First-principles data

With DFT (LDA), we obtain for Fe1 Mg3 Te4 (P-4m2) (ε_biax = +1.2% in the (110) plane) a strain perpendicular to the (110) plane of -1.725 %.
Calculations on SnSi3 (P-4m2) (+2% biaxial strain in the (110) plane) with DFT (PBE) yield a strain perpendicular to the (110) plane of -1.609 %.
Calculations on rutile (TiO2) (ε_biax = +3% in the (110) plane) with DFT (LDA) yield a strain perpendicular to the (110) plane of -1.094 %.
With DFT (PBEsol), we obtain for Au1 Mg1 Na4 (I422) (ε_biax = +3% in the (110) plane) a strain perpendicular to the (110) plane of -1.747 %.
Calculations on In1 N4 Sc2 Y1 (I-4m2) (ε_biax = +1.2% in the (110) plane) with DFT (PBE) yield a strain perpendicular to the (110) plane of -0.624 %.
Calculations on Al3 Ga1 In2 P6 (P-4m2) (ε_biax = -1% in the (110) plane) with DFT (PBEsol) yield a strain perpendicular to the (110) plane of 1.028 %.
With DFT (PBE), we obtain for Fe1 Mn1 Ni6 (P4/mmm) (ε_biax = -1.2% in the (110) plane) a strain perpendicular to the (110) plane of 0.826 %.
Calculations on C1 N1 V2 (P4/mmm) (ε_biax = -0.8% in the (110) plane) with DFT (PBE) yield a strain perpendicular to the (110) plane of 0.365 %.
Calculations on Pb2ZrTiO6 (P4mm) (+2.4% biaxial strain in the (110) plane) with DFT (PBEsol) yield a strain perpendicular to the (110) plane of -1.585 %.
Calculations on Pt2 Si1 (I4/mmm) (ε_biax = +0.8% in the (110) plane) with DFT (PBE) yield a strain perpendicular to the (110) plane of -0.444 %.
With DFT (PBEsol), we obtain for Co3 Cu1 (I4/mmm) (ε_biax = -1.6% in the (110) plane) a strain perpendicular to the (110) plane of 1.459 %.
Calculations on Hg2BrI (I4mm) (+2% biaxial strain in the (110) plane) with DFT (PBEsol) yield a strain perpendicular to the (110) plane of -1.008 %.
With DFT (PBEsol), we obtain for tetragonal ZrO2 (ε_biax = -2% in the (110) plane) a strain perpendicular to the (110) plane of 0.826 %.
Calculations on As2 In4 P1 Sb1 (P-42m) (ε_biax = -1% in the (110) plane) with DFT (PBEsol) yield a strain perpendicular to the (110) plane of 0.768 %.
Calculations on O9 Sr3 Ti2 Zr1 (P4/mmm) (ε_biax = +1% in the (110) plane) with DFT (r2SCAN) yield a strain perpendicular to the (110) plane of -0.645 %.
Calculations on O8 Sc1 Si2 Ta1 (I-4m2) (ε_biax = +1.5% in the (110) plane) with DFT (PBEsol) yield a strain perpendicular to the (110) plane of -1.721 %.
Calculations on O4 Si1 Ti1 (I-4) (ε_biax = -0.5% in the (110) plane) with DFT (PBE) yield a strain perpendicular to the (110) plane of 0.738 %.
Calculations on CuAu-ordered GaAlN2 (P-4m2) (-1.5% biaxial strain in the (110) plane) with DFT (PBE) yield a strain perpendicular to the (110) plane of 1.511 %.
Calculations on Ba1 Hf2 O6 Pb1 (P4/mmm) (ε_biax = +2.25% in the (110) plane) with DFT (PBEsol) yield a strain perpendicular to the (110) plane of -1.604 %.
Calculations on α-CuInSe2 (ε_biax = -0.5% in the (110) plane) with DFT (PBE) yield a strain perpendicular to the (110) plane of 0.420 %.
Calculations on Li1 Mg14 O16 Sb1 (P4/mmm) (ε_biax = -1.5% in the (110) plane) with DFT (PBEsol) yield a strain perpendicular to the (110) plane of 0.818 %.
With DFT (PBEsol), we obtain for Ca2 Cl7 Rb3 (I4/mmm) (ε_biax = +1% in the (110) plane) a strain perpendicular to the (110) plane of -0.872 %.
With DFT (PBE), we obtain for tetragonal BaFe2As2 (I4/mmm) (-2.25% biaxial strain in the (110) plane) (remark: doubtful) a strain perpendicular to the (110) plane of 1.417 %.
With DFT (r2SCAN), we obtain for chalcopyrite AgInS2 (I-42d) (ε_biax = -1% in the (110) plane) a strain perpendicular to the (110) plane of 1.090 %.
With DFT (r2SCAN), we obtain for Al4 As2 P1 Sb1 (I-4) (ε_biax = +0.8% in the (110) plane) a strain perpendicular to the (110) plane of -0.458 %.
Calculations on Ba1 F4 Pd1 (I4/mcm) (ε_biax = -1.5% in the (110) plane) with DFT (PBE) yield a strain perpendicular to the (110) plane of 1.480 %.
Calculations on O6 Pb2 Sn1 Zr1 (P4mm) (ε_biax = +1% in the (110) plane) with DFT (PBEsol) yield a strain perpendicular to the (110) plane of -0.778 %.
With DFT (PBEsol), we obtain for O4 Ti1 V1 (I-4m2) (ε_biax = -2% in the (110) plane) a strain perpendicular to the (110) plane of 2.069 %.
Calculations on Cu1 La1 O1 Se1 (P4/nmm) (ε_biax = +1% in the (110) plane) with DFT (PBE) (remark: doubtful) yield a strain perpendicular to the (110) plane of -0.753 %.
Calculations on Hf2 Nb1 O8 Zr1 (P-4m2) (ε_biax = -1% in the (110) plane) with DFT (PBEsol) yield a strain perpendicular to the (110) plane of 0.494 %.
With DFT (PBEsol), we obtain for Ba2 Cu1 O6 Te1 (I4/mmm) (ε_biax = +2% in the (110) plane) a strain perpendicular to the (110) plane of -1.939 %.
Calculations on Co2 Mo1 Ta4 W1 (P4/mmm) (ε_biax = +0.75% in the (110) plane) with DFT (PBE) yield a strain perpendicular to the (110) plane of -0.653 %.